1. m-ZrO2(-111), clean surface, reaction Zr* + CH3OH(g) → Zr(OCH3)* + H* (on O) at a top Zr atom (originally bonded to 6 O), 1.33 nm² surface cell: rev-vdW-DF2//r2SCAN+rVV10 (remark: not checked against measurements) reaction energy of the ligand's uptake -1.53 eV
2. bare TiN(100), reaction [C2H5O]* + HfCl4 → Cl* + [C2H5O]HfCl3 at a full inhibitor layer of ethanol (bound by EtOH → C2H5O* + ½ H2; 6.7 per nm²), 1.78 nm² cell: rev-vdW-DF2//r2SCAN+rVV10 (remark: not checked against measurements) reaction energy (from the separated reactants to the separated products) 0.17 eV
3. CH2CH on Ru(0001): RPBE//rev-vdW-DF2 (remark: the same calculation in rev-vdW-DF2 missed its lab check) formation energy (against CH4(g) and H2(g)) 2.08 eV
4. IrCl3 on Ir(111): rev-vdW-DF2 (remark: this method missed its lab check on binding energies) harmonic free energy of adsorption at 10 Pa (200 °C) -3.17 eV, harmonic free energy of adsorption at 10 Pa (300 °C) -2.88 eV, harmonic free energy of adsorption at 10 Pa (400 °C) -2.58 eV
5. TiBr4 on Si(100)-(2×1) where every dimer carries one OH on one atom and one H on the other, the OH always on the same side of the row, non-dissociative adsorption, θ = 0.85 nm⁻²: r2SCAN+rVV10 (remark: not checked against measurements) adsorption energy (negative if bound) -0.86 eV
6. gaseous SiEtCl⁻, doublet, anion of: chloro(ethyl)silicon: ωB97X-D3(BJ) Hirshfeld charge on the Si atom -0.31 e, Hirshfeld charge on the ethyl ligand -0.34 e, Hirshfeld charge on the Cl atom -0.35 e, Hirshfeld spin population on the Si atom 0.80, Hirshfeld spin population on the ethyl ligand 0.12, Hirshfeld spin population on the Cl atom 0.07
7. NH3/(2×1)-O/Mo(110) with half a monolayer of threefold-site O, non-dissociative adsorption, θ = 0.89 nm⁻²: RPBE shortest bond from adsorbate N to surface Mo 2.37 Å
8. fcc Cu(110) with one adsorbed Cu atom per cell, 108 Å² surface supercell: r2SCAN + Boltzmann transport (remark: this method missed its lab check) diffuseness 1 - p of electron scattering (share of drift momentum lost, 0 if specular) 0.189, added resistivity times thickness per surface of a thick film (averaged over current directions) 2.49 μΩ cm nm, added resistivity times thickness per surface of a thick film (current along [1-10]) 1.53 μΩ cm nm, added resistivity times thickness per surface of a thick film (current along [001]) 3.45 μΩ cm nm, diffuse-scattering cross-section per defect 8.6 Å², rise in resistivity times thickness over the clean surface's, scaled to one defect per nm² 1.13 μΩ cm nm
9. gas-phase dissociative ionization e⁻ + BH(OiPr) → BH⁺ + OiPr + 2 e⁻: ωB97M-V//ωB97X-D3(BJ) (remark: not checked against measurements) thermochemical threshold energy at 0 K 14.83 eV
10. the gas-phase reaction BCpMe2 → BMe2 + Cp: CCSD(T)//PBE0-D3(BJ) (remark: not checked against measurements) bond dissociation enthalpy at 298 K 362.0 kJ/mol
11. a-InGaZnO (In:Ga:Zn = 2:1:2), Zn atom (bonded to 4 O; to 5 O without the defect; 2.95 Å from the defect) at interstitial H (charge -1; as H on metal; nearest metals Zn at 1.8 Å, In at 1.8 Å, Zn at 3.0 Å, Ga at 3.0 Å and In at 3.0 Å): r2SCAN (remark: not checked against measurements; a learned potential made the glass; usually not the lowest form at this charge; includes a lasting rearrangement of the glass; without the cell's charged background, about 0.2 eV higher per unit of positive charge; with the core hole its sign may differ) initial-state Zn 1s binding-energy shift (relative to its element's mean in the defect-free film) -0.21 eV, initial-state Zn 1s binding-energy shift (relative to the same atom without the defect) 0.10 eV
12. adsorbed ZrCl4 on clean Pnma NiSi(010), with b the shortest cell edge, non-dissociative adsorption, θ = 0.89 nm⁻²: r2SCAN+rVV10 (remark: not checked against measurements; the thin slab distorts; the surface is metastable, as it has a lower form; a bond of the surface opens) adsorption energy (negative if bound) -2.48 eV